Within r²SCAN, a sodium dopant on an iron site in FePt$_{3}$ in P4/mmm (1 in 8) is found to have an energy of substitution of 0.54 eV.

Within SOGGA, an iron dopant on a silicon site in monoclinic Cu$_{2}$SiS$_{3}$ (1 in 6) (remark: doubtful: it includes the strain energy of another functional's geometry) is found to have an energy of substitution of 1.12 eV.

Sb substituting for Al in B2 IrAl in Pm-3m (1 in 16) was studied in LDA (remark: doubtful: it includes the strain energy of another functional's geometry), where its energy of substitution equals 4.36 eV.

Within r²SCAN, Ta substituting for In in Nb3In in Pm-3n (1 in 8) is found to have an energy of substitution of -0.52 eV.

Within HSE, Pt substituting for Cu (6-fold site) in LaCu7O12 in Im-3 (1 in 14) (remark: doubtful: it includes the strain energy of another functional's geometry) is found to have an energy of substitution of -1.96 eV.

Within PET-OMat-S (machine-learned potential), a magnesium dopant on an aluminum site (site 4 of 4) in Ga$_{4}$Al$_{4}$AsSb$_{7}$ in Cm (1 in 12) is found to have an energy of substitution of 0.08 eV.

Within OFR2, an aluminum dopant on a boron site in Nb$_{5}$BSi$_{3}$ in P6$_{3}$/mcm (1 in 4) (remark: doubtful: it includes the strain energy of another functional's geometry) is found to have an energy of substitution of 2.34 eV.

An yttrium dopant on a lanthanum site (18-fold site) in LaCo$_{4}$B in P6/mmm (1 in 6) was studied in r²SCAN (remark: doubtful), where its energy of substitution equals -1.04 eV.

Within HSE, a selenium dopant on a nitrogen site in hexagonal WN in P$\bar{6}$m2 (1 in 18) (remark: doubtful: the cells may differ in a second way, such as a distortion that only some of them made, so their differences needn't come from the stated change) is found to have an energy of substitution of 3.93 eV.

Within PET-OMAD-S (machine-learned potential), V substituting for Ta in TaRe3S4Te4 in R3m (1 in 4) is found to have an energy of substitution of -0.13 eV.

A titanium dopant on a scandium site in YScRhNi in F$\bar{4}$3m (1 in 8) was studied in r²SCAN, where its energy of substitution equals 0.74 eV.

Ga substituting for Cd in CdF2 in P42/mnm (1 in 8) was studied in r²SCAN, where its energy of substitution equals 0.08 eV.

A ruthenium dopant on an iridium site in Ti$_{5}$TaIr$_{2}$ in P$\bar{4}$m2 (1 in 8) was studied in r²SCAN, where its energy of substitution equals 1.32 eV.

Within GGA-PBEsol, a nitrogen dopant on an oxygen site (5-fold site) in Rb$_{3}$FeO$_{3}$ in C2/m (1 in 12) is found to have an energy of substitution of 3.30 eV.

Pd substituting for Cr (12-fold site) in Cr in Pm-3n (1 in 32) was studied in PET-OMAD-S (machine-learned potential), where its energy of substitution equals 0.55 eV.

Within LDA, a germanium dopant on a platinum site (next to 10 Pt and 2 V) in VPt$_{8}$ in I4/mmm (1 in 24) (remark: doubtful: it includes the strain energy of another functional's geometry) is found to have an energy of substitution of -0.23 eV.